DFT results

When Mn at the Σ19 (116)[1-10] symmetric tilt grain boundary in bcc Mo (substituting for Mo, 1.63 solute atoms per nm²) is calculated with r2SCAN + Landauer transport (remark: this method missed its lab check on pure metals' clean boundaries; what a magnetic solute adds depends strongly on the functional; the functionals differ on the solute's moment; may not be converged), the segregation-induced change in GB specific resistance is -0.031 fΩ m², the resistance–area product (RA) is 0.820 fΩ m², the R̄ is 50.3 % and the Landauer conductance per unit area is 0.6136 ×10¹⁵ S/m². When Si at the Σ17 (410)[001] symmetric tilt grain boundary in fcc Cu (taking the place of copper atoms, 3.79 solute atoms per square nanometre) is calculated with r2SCAN + Landauer transport (remark: this method missed its lab check on pure metals' clean boundaries; may not be converged), the segregation-induced change in GB specific resistance is 0.175 fΩ m², the resistance–area product (RA) is 0.304 fΩ m², the R̄ is 25.6 % and the Landauer conductance per unit area is 0.8445 ×10¹⁵ S/m². We ran PBEsol + Landauer transport on the C interstitial solute at the 64° (8 -9 1 12)/(3 2 -5 -18) asymmetric GB in hcp-Ru (position 78 in the MLIP stability order of 106 sites (most stable = 1), coverage of 0.8 solute atoms per nm²) (remark: the same calculation in r2SCAN missed its lab check on pure metals' clean boundaries; it moved off that site as it relaxed) and found that its segregation-induced change in GB specific resistance is 0.057 fΩ m², its resistance–area product (RA) is 0.748 fΩ m², its average reflection probability R for electrons incident from the (8 -9 1 12) grain is 55.3 %, its average reflection probability R for electrons incident from the (3 2 -5 -18) grain is 57.1 % and its Landauer conductance per unit area is 0.7514 ×10¹⁵ S/m².